Compound & Symmetry & Case & Theory & Median energy of the optical transitions [eV] & Energy relative to the unstrained cell [meV/atom] & Mean in-plane stress, positive in tension [GPa] \\
\hline
SrO$_2$ (strontium dioxide) & Pnma & -0.8% biaxial strain in the (001) plane & PBEsol & 9.649 & 0.736 & -0.737 \\